{"formula": "Li2SrSiTe2Se2", "sg": "Fmm2, orthorhombic", "xc": "r²SCAN+rVV10", "density [g/cm³]": 4.33, "energy relative to competing phases [meV/atom]": 10, "cohesive energy [eV/atom]": 3.73}
{"formula": "Ca4HfTi3Si4O20", "sg": "P-1, triclinic", "xc": "PBE0", "net magnetic moment μ [Bohr magnetons per atom]": 0.00}
{"formula": "marcasite-type ruthenium diantimonide", "xc": "strained cells' levels (r²SCAN, without spin-orbit coupling)", "electron deformation potential [eV]": 1.9}
{"formula": "Cu4Be10AuGa5S20", "sg": "I-4, tetragonal", "case": "temperature: 300", "xc": "Boltzmann equation in the hybrid HSE06", "HSE06 mean relative line width of the phonon modes at 300 K from the Peierls-Boltzmann equation [%]": 1.25}
{"formula": "titanium nitride Ti5N2", "sg": "C2/c, monoclinic", "case": "(310) surface", "xc": "r²SCAN", "surface energy [J/m^2]": 2.45}
{"formula": "thallium strontium tin oxide TlSrSn2O6", "sg": "Fm-3m, cubic", "xc": "G0W0 from r²SCAN", "G0W0 band narrowing at the Fermi level (r2SCAN starting point) [%]": -8, "occupied band width W_occ (G0W0 starting from r²SCAN) [eV]": 9.96, "Fermi-level renormalisation factor Z from single-shot GW on r²SCAN": 0.56}
{"formula": "TiNbC2", "sg": "R-3m", "xc": "PBEsol with the coupling to phonons", "Sommerfeld constant γ [mJ/(mol K²)]": 4.39}
{"formula": "rubidium indium arsenide Rb9In4As7", "sg": "Cmce, orthorhombic", "xc": "HSE06", "calculated minimum vertical gap between the valence and conduction bands [eV]": 1.06}